Compound & Symmetry & Case & Method & Density of states within about 0.4 eV of the Fermi energy [states/eV per atom] \\
\hline
Bi₃S₄ & #166 & Se incorporated on the S sublattice (3-fold site), on 1 of 16 sublattice sites & HISS & 0.285 \\
B1 CdO & - & neutral Cd vacancy, 32-atom simulation cell & r2SCAN meta-GGA & 0.513 \\
TaTi₂Mo₅ & #131 & - & LAK & 1.023 \\
SrYPb6 & Fm-3m & neutral Sr-on-Y antisite, 32-atom cell & DFT-LDA & 0.435 \\